DFT results

| Compound | Space group | Theory | Remark | Formation energy [eV/atom] |
|---|---|---|---|---|
| Br2 Cl4 Cs2 Mo1 | I4/mmm | PBEsol | - | -1.5 |
| Se3 Te1 Zn4 | R3m | WC | doubtful: it includes the strain energy of another functional's geometry | -0.6 |
| Hg1 Te5 Zn4 | Imm2 | SG4 | - | -0.3 |
| S3 Se3 Sn1 Ti2 | P3m1 | optB88-vdW | doubtful: it includes the strain energy of another functional's geometry | -1.0 |
| Ru1 Y2 Zn1 | P4/mmm | vdW-DF-cx | - | -0.4 |
| Ba2 Bi2 O5 | P2₁/c | r2SCAN | - | -2.1 |
| RhAl3 | Pm-3n | r2SCAN | - | -0.6 |
| double perovskite Sr2AlTaO6 | Fm-3m | r2SCAN+D3(BJ)-ATM | - | -3.4 |
| Ag3 Ni2 | R-3m | AM05 | doubtful: it includes the strain energy of another functional's geometry | 0.2 |
| Ir1 Mo1 Ni1 W1 | Fmmm | r2SCAN+rVV10 | - | -0.1 |
| As1 N3 Nb1 Ta3 | Cm | PBEsol | - | -0.9 |
| Ca3 Cu2 Pt6 Sr1 | R3m | PBEsol | - | -0.8 |